compound, system, theory, remark, result
hydroxylated (101) face of α-cristobalite (SiO₂) bearing 4.9 Q³ silanols per nm², "etch step (*CH2)2(*O)SiF + H2O(g) → (*CH2)2SiF(OH) + *OH (H2O breaking the Si-O back bond; CH2 in place of two of the site's O neighbours), 1.63 nm² supercell", HSE06-D3(BJ)//r2SCAN+rVV10, r2SCAN+rVV10 missed its lab check on barriers, activation energy E_a with respect to the adsorbed reactant state 1.89 eV; barrier height relative to the separated reactants 1.24 eV; reverse barrier height 0.87 eV
"Ge(111), with one H on each top Ge atom", "etch step (*Ge)SiI3 + H(g) → *Ge• + SiHI3(g) (H• breaking the last Si-Ge back bond, from the Si side), 1.25 nm² cell", r2SCAN+rVV10, "this method missed its lab check on barriers; a lower path may exist; a state is metallic, and so sensitive to the k-mesh; any barrier to the etchant's arrival is left out; for an etchant aimed at that atom, though a free one may go elsewhere; semilocal DFT tends to lower or remove radicals' barriers", ΔE‡ relative to the initial state of the path 0.07 eV